Computed values

| Compound | Symmetry | Case | Theory | Nearest-neighbour H–Pb distance, charge state +1 [angstrom] | H off-site displacement, q = +1 [angstrom] |
|---|---|---|---|---|---|
| rock-salt PbSe | Fm-3m | H on Se's site | DD-RSH-CAM | 2.26 | 1.02 |